Calculated properties

compound	case	theory	remark	C_Q(¹⁷O) [MHz]
a-InGaZnO$_4$ at a low density of 5.24 g/cm³	O atom (bonded to 2 In and 1 Zn; to 3 In and 1 Zn without the defect; 2.35 Å from the defect) at an O vacancy (charge +2; the missing O was bonded to 2 In and 2 Zn; nearest metals In at 2.0 Å, Zn at 2.2 Å, Zn at 2.3 Å, Ga at 3.4 Å and Ga at 3.8 Å)	HSE06 on r²SCAN geometries	such values missed their lab check; a learned potential made the glass; includes a lasting rearrangement of the glass	3.75